Computed values

Task: estimate the r2SCAN + harmonic transition-state theory result for Ar hopping between interstitial positions in IrSi (space group Pnma) (on the way Ar takes a site of Si and pushes that atom out, in the fastest direction, along [010]) (remark: not checked against measurements; the small cell strains the interstitial, raising its energy; the small cell strains the saddle, raising its energy; one saddle of the network is mostly a move of host atoms, with an assumed prefactor; a lower path may have been missed; most of the impurity would be trapped at vacancies, so a measured diffusivity would be lower).
Answer: base-10 logarithm of the diffusivity D (m²/s) at 100 °C -39.5, base-10 logarithm of the diffusivity D (m²/s) at 400 °C -25.1, base-10 logarithm of the diffusivity D (m²/s) at 800 °C -18.4, Arrhenius activation energy E_a of diffusion at 400 °C 2.39 eV and common logarithm of the diffusion frequency factor D₀ in m²/s at 400 °C -7.2

Task: estimate the r2SCAN+rVV10 + harmonic transition-state theory on rescaled r2SCAN geometries and vibrations result for O hopping between interstitial positions in V2AlC (space group P63/mmc) (in the slowest direction, along [001]) (remark: not checked against measurements; one saddle of the network is mostly a move of host atoms, with an assumed prefactor).
Answer: base-10 logarithm of the diffusivity D (m²/s) at 100 °C -81.7, base-10 logarithm of the diffusivity D (m²/s) at 400 °C -47.6, base-10 logarithm of the diffusivity D (m²/s) at 800 °C -31.8, Arrhenius activation energy E_a of diffusion at 400 °C 5.66 eV and common logarithm of the diffusion frequency factor D₀ in m²/s at 400 °C -5.2

Q: What does PBEsol + harmonic transition-state theory on rescaled r2SCAN geometries and vibrations give for Cl hopping between interstitial positions in Ti2CN (space group I41/amd) (at rest Cl takes a site of C and pushes that atom out, in the slowest direction, within the (001) plane) (remark: not checked against measurements; the lowest interstitial has a host atom off its site, which may take a high barrier to reach; in the undisturbed crystal it would dissolve less, bind to vacancies much more strongly and perhaps move faster; the small cell strains the interstitial, raising its energy; the small cell strains the saddle, raising its energy; a lower path may have been missed; most of the impurity would be trapped at vacancies, so a measured diffusivity would be lower; reaching this path from the most stable site may cost more)?
A: The base-10 logarithm of the diffusivity D (m²/s) at 100 °C is -70.1, the base-10 logarithm of the diffusivity D (m²/s) at 400 °C is -42.2, the base-10 logarithm of the diffusivity D (m²/s) at 800 °C is -29.3, the Arrhenius activation energy E_a of diffusion at 400 °C is 4.63 eV and the common logarithm of the diffusion frequency factor D₀ in m²/s at 400 °C is -7.5.

Task: estimate the r2SCAN + harmonic transition-state theory result for Ar hopping between interstitial positions in RuO2 (space group P42/mnm) (in the slowest direction, within the (001) plane) (remark: not checked against measurements; run without spin, though r2SCAN would give the crystal moments; the small cell strains the interstitial, raising its energy; most of the impurity would be trapped at vacancies, so a measured diffusivity would be lower; reaching this path from the most stable site may cost more).
Answer: base-10 logarithm of the diffusivity D (m²/s) at 100 °C -26.1, base-10 logarithm of the diffusivity D (m²/s) at 400 °C -17.6, base-10 logarithm of the diffusivity D (m²/s) at 800 °C -13.7, Arrhenius activation energy E_a of diffusion at 400 °C 1.41 eV and common logarithm of the diffusion frequency factor D₀ in m²/s at 400 °C -7.1